monoclinic Ga2O3, Ga-site Zr, octahedral Ga site, +1 charge state by HSE -> distance from Zr to O (the 5th to 6th nearest O) 2.17 Å, stretching force constant between Zr and O (the 5th to 6th nearest O) 3.6 eV/Å²